crystal  space group  system  method  remark  result
tetragonal Ba₃BN₃  P4/mmm, #123  -  PET-MAD-S 1.6 (machine-learned potential)  -  heat of formation -1.07 eV/atom
tetragonal HfCrAg  P4/nmm, #129  at the lattice parameters of HfNbAg  r2SCAN meta-GGA  -  wavenumber of the lowest-lying optical phonon at the Brillouin zone centre (negative if imaginary) -63.75 cm^-1
cubic Pt₃Mg  Pm3̄m, #221  -  r2SCAN meta-GGA  -  electronic DOS in a window of about ±0.2 eV centered on the Fermi energy 0.853 states/eV per atom; average Fermi velocity 4.641 10⁵ m/s
orthorhombic K₂PtS₂  Cmc2₁, #36  -  GW (G₀W₀@PBE)  -  calculated Eg (direct) 3.066 eV
monoclinic CdSbP  C2, #5  -  HSE06 hybrid DFT  -  me* 0.22 m_e
CrSnO2  P63/mmc  -  HISS  -  electronic DOS in a window of about ±0.2 eV centered on the Fermi energy 0.079 states/eV per atom; spin polarisation in the vicinity of the Fermi level -0.87 %; largest atomic spin magnetic moment 2.659 μ_B
tetragonal CaNiGe  P4/nmm, #129  -  WC  -  wavenumber of the lowest-lying optical phonon at the Brillouin zone centre (negative if imaginary) 75.23 cm^-1
tetragonal Ga₂AlBN₄  P4̄2m, #111  -  DFT (PBEsol)  -  heat of formation -0.84 eV/atom
tetragonal YZnNiSn₂  I4̄m2, #119  -  SevenNet-0 (machine-learned potential)  -  wavenumber of the lowest-lying optical phonon at the Brillouin zone centre (negative if imaginary) -66.32 cm^-1
cubic Mg₆PbO₈  Fm3̄m, #225  -  MACE-MPA-0 (machine-learned potential)  -  wavenumber of the lowest-lying optical phonon at the Brillouin zone centre (negative if imaginary) 135.2 cm^-1
orthorhombic In₄AlAs₃Sb₂  Imm2, #44  -  HSE06 hybrid DFT  -  calculated Eg 0.43 eV
monoclinic BiSb₃STe₅  Pm, #6  uniaxially strained by -1.2% along [001]  rev-vdW-DF2  -  strain energy per atom 0.417 meV per atom; uniaxial stress (tension positive) -0.353 GPa
trigonal CdZn₅S₄Se₂  P3m1, #156  -  r2SCAN meta-GGA  -  volume per atom 21.5 Å^3/atom
orthorhombic In₂GaBSb₂P₂  Pmm2, #25  -  optB88-vdW  -  electronic DOS in a window of about ±0.4 eV centered on the Fermi energy 0.143 states/eV per atom
tetragonal In₃GaAl₂P₆  P4̄m2, #115  -  PBE0+SOC  -  calculated Eg 2.87 eV
tetragonal Ag₂ZnI₄  P4̄2m, #111  -  GFN1-xTB (tight binding)  -  incompressibility 16 GPa
orthorhombic AlBP₂  Pmc2₁, #26  -  PET-OMat-S (machine-learned potential)  -  volume per atom 16.0 Å^3/atom
RbKLi2Se2  P4mm  -3% biaxial strain in the (110) plane  DFT-LDA  -  wavenumber of the lowest-lying optical phonon at the Brillouin zone centre (negative if imaginary) 79.33 cm^-1; mean clamped-ion dielectric constant 4.315; directionally averaged long-wavelength refractive index 2.077
Na2PbGeSe4  Cm  +2.25% biaxial strain in the (010) plane  HSE06 hybrid DFT  without LO-TO splitting  highest optical phonon frequency at Γ 279 cm^-1
triclinic AgGaCl₃Br  P1, #1  uniaxially strained by -1% along [100]  r2SCAN meta-GGA  -  strain energy per atom 0.028 meV per atom; uniaxial stress (tension positive) -0.037 GPa
rhombohedral CaHgBr₂  R3̄m, #166  -  PET-OMAD-S (machine-learned potential)  -  elastic modulus C11 20.31 GPa; elastic modulus C12 4.43 GPa; elastic modulus C13 1.10 GPa; elastic modulus C33 9.94 GPa; elastic modulus C44 -0.09 GPa
Mg3BN3  P4/mmm  +2.4% shear strain between [110] and [001]  r2SCAN meta-GGA  -  wavenumber of the lowest-lying optical phonon at the Brillouin zone centre (negative if imaginary) 155.5 cm^-1; directionally averaged lattice thermal conductivity κL at 300 K 16.48 W m⁻¹ K⁻¹; phonon thermal conductivity κph in the plane normal to c at 300 K 18.37 W m⁻¹ K⁻¹; lattice thermal conductivity κL along c at 300 K 12.68 W m⁻¹ K⁻¹; κl,avg (300 K, no isotope scattering) 16.98 W m⁻¹ K⁻¹
rhombohedral BaCa₂SeO₆  R3̄, #148  +1% equibiaxial strain in (0001)  PET-OMat-S (machine-learned potential)  without LO-TO splitting  highest optical phonon frequency at Γ 622 cm^-1
tetragonal HfTi₂Al₄  I4/mmm, #139  -  r2SCAN+SOC  -  volume per atom 16.9 Å^3/atom
tetragonal In₃Ir₂Ag  P4/mmm, #123  -  HSE06 hybrid DFT  without LO-TO splitting  highest optical phonon frequency at Γ 187 cm^-1
rhombohedral SrPt₂Al  R3̄m, #166  -  PET-MAD-S 1.6 (machine-learned potential)  -  Hill shear modulus 36.57 GPa; E_VRH 94.54 GPa; elastic modulus C11 162.5 GPa; elastic modulus C12 64.27 GPa; elastic modulus C13 33.66 GPa; elastic modulus C33 115.1 GPa
tetragonal BeZnSi₂P₄  I4̄, #82  -  DFT (PBEsol)  -  volume per atom 17.6 Å^3/atom
tetragonal Cd₆SeTe₅  P4̄m2, #115  -  PET-OMat-S (machine-learned potential)  -  heat of formation -0.48 eV/atom
monoclinic Sr₂PdPtP₂  Pc, #7  -  MACE-MPA-0 (machine-learned potential)  -  Hill shear modulus 34.99 GPa; E_VRH 91.28 GPa; polycrystalline Poisson's ratio ν (Hill average) 0.304; longitudinal wave velocity of the polycrystalline aggregate 4.279 km/s; S-wave velocity of the polycrystalline material 2.269 km/s; θD^el 269.7 K
orthorhombic TiMoCu₂  Imm2, #44  -  DFT (PBEsol)  -  wavenumber of the lowest-lying optical phonon at the Brillouin zone centre (negative if imaginary) 80.18 cm^-1
orthorhombic ZrVNb₂N₄  Pmm2, #25  -  r2SCAN meta-GGA  -  electronic DOS in a window of about ±0.2 eV centered on the Fermi energy 0.450 states/eV per atom
trigonal TaCrC  P3m1, #156  +1.5% biaxial strain in (112̄0), no Poisson relaxation  OFR2  -  electronic DOS in a window of about ±0.2 eV centered on the Fermi energy 0.468 states/eV per atom; average Fermi velocity 3.682 10⁵ m/s